DFT results

Ba4Bi2O (I4mm) by PBE -> density 6.09 g/cm³, cohesive energy 3.71 eV/atom
MoAuAl (P4122) by r2SCAN -> density 11.18 g/cm³, cohesive energy 4.26 eV/atom, states at Fermi level 0.48 per eV per atom